Task: estimate the r²SCAN+rVV10 result for Ge3Te2Se (P-3m1, No. 164).
Answer: ρ 6.21 g/cm³, energy above the convex hull of competing phases 64 meV atom⁻¹ and energy of cohesion 3.38 eV per atom